At the PBEsol level, orthorhombic cesium bismuth fluoride CsBi₂F₇ in Cmmm (at 7.5 gigapascals) shows a volume of 17.4 Å³ per atom.
According to rSCAN, BaNiZnAs2 in I-4m2 has a volume of 21.2 Å³ per atom.
According to rVV10, hexagonal ordered In₀.₂₅Al₀.₇₅Se in P6₃mc (at 1.5 gigapascals) has a volume of 25.7 Å³ per atom.
At the mBEEF level, trigonal ordered Sn₀.₅Ge₀.₂₅Si₀.₂₅ in P3m1 shows a volume of 27.9 Å³ per atom.